| crystal | space group | case | method | energy difference ΔE with respect to the unstrained lattice [meV atom⁻¹] | uniaxial stress (tension positive) [GPa] |
|---|---|---|---|---|---|
| AuCuSn2 | P-3m1 | +2.4% uniaxial strain along [0001] | PET-OMat-S (machine-learned potential) | 3.165 | 1.773 |